r2SCAN+rVV10//rev-vdW-DF2 gives Ta(HI)NI2/ε-TaN(10-11) (N-terminated surface) (remark: the same calculation in rev-vdW-DF2 missed its lab check; some starts fell apart, so it may be short-lived) a reaction energy to form it from solid tantalum and gaseous HI, NH3 and H2 of -6.48 eV.
optB88-vdW//rev-vdW-DF2 gives CHNH adsorbed on Al-terminated γ-TiAl(110) (remark: the same calculation in rev-vdW-DF2 missed its lab check) a formation energy referenced to gas-phase CH4, NH3 and H2 of 0.88 eV.
hybrid DFT (HSE06) gives amorphous gallium zinc oxide (1:5 Ga:Zn) with one O replaced by N (at an O site originally bonded to Zn at 1.85 Å, Zn at 1.94 Å, Zn at 2.02 Å, Zn at 2.44 Å, Fermi level at the conduction band minimum, against ½N2 and ½O2) (remark: a learned potential made the glass; not checked against measurements, and a related check on crystals missed; a single hole may be bound too weakly; one site in one model; includes a lasting rearrangement of the glass) a defect formation energy E^f[X^q] for q = 0 of 4.17 eV.
RPBE//rev-vdW-DF2 gives P2 on Si-terminated TaSi2(10-12) (remark: the same calculation in rev-vdW-DF2 missed its lab check; the surface itself rearranges) a reaction energy of formation from gaseous PH3 and gaseous H2 of -1.91 eV.
r2SCAN+rVV10//rev-vdW-DF2 gives Rh(cyclo[C(CHCH3)CHCHCHCH])(chd) adsorbed on Rh(211) (chd: 1,3-cyclohexadiene) (remark: the same calculation in rev-vdW-DF2 missed its lab check; some starts fell apart, so it may be short-lived; the slab's lower magnetic state isn't used) a formation energy (reference species: Rh(s), CH4(g), H2(g)) of 10.35 eV.
RPBE//rev-vdW-DF2 predicts that the CC(O)C(O)O adsorbate on Cu(111) (remark: the same calculation in rev-vdW-DF2 missed its lab check) has a formation energy referenced to gas-phase CH4, H2O and H2 of 8.67 eV.
HISS gives an O vacancy holding one H in amorphous In-Ga oxide (In:Ga = 1:5) (mean over sites, Fermi level at the conduction band minimum, against ½O2 and ½H2) (remark: a learned potential made the glass; not checked against measurements; some of its traps are shallow in r2SCAN, and may ionise in a larger cell) a defect formation energy E^f[X^q] for q = -1 of 4.49 eV.
optB88-vdW//rev-vdW-DF2 predicts that Hf(NH3)Cl4* on Hf/N-terminated HfN(100) (remark: the same calculation in rev-vdW-DF2 missed its lab check; the program warned about an electronic state) has a reaction energy to form it from solid hafnium and gaseous HCl, NH3 and H2 of -11.58 eV.
DFT (r2SCAN) predicts that a substitutional nitrogen impurity (N_O) in amorphous InGaZnO4 prepared by melt quenching at 3 K/ps (at an O site originally bonded to Ga at 1.85 Å, Zn at 2.03 Å, Zn at 2.07 Å, Zn at 2.09 Å, Fermi level at the conduction band minimum, against ½N2 and ½O2) (remark: a learned potential made the glass; not checked against measurements, and a related check on crystals missed; one site in one model) has a defect formation energy E^f[X^q] for q = +1 of 5.15 eV and a defect formation energy E^f[X^q] for q = -1 of 3.80 eV.
HISS predicts that interstitial-type H defect near the boundary of non-crystalline Al2O3 on non-crystalline InGaZnO4 (0.1 Å into the amorphous Al2O3 from interface 2, bonded to 1 O at charge +1, bonded to 1 Ga at charge -1, Fermi level at the VBM of amorphous InGaZnO4, against H2 molecules) (remark: one site in one model; its depth differs with its charge; not checked against measurements) has an E^f (q = +1) of -4.10 eV.
RPBE//rev-vdW-DF2 gives the CH2CC adsorbate on Ru(10-11) (remark: the same calculation in rev-vdW-DF2 missed its lab check) a reaction energy of formation from gaseous CH4 and gaseous H2 of 3.50 eV.
RPBE//rev-vdW-DF2 predicts that SiCl2OCH(CH3)2* on TiSi2(131) (C54 phase, Si/Ti termination, cell with a < b < c) (remark: the same calculation in rev-vdW-DF2 missed its lab check; some starts fell apart, so it may be short-lived) has an E_f vs. CH4(g), H2O(g), SiH4(g), HCl(g) and H2(g) of -0.53 eV.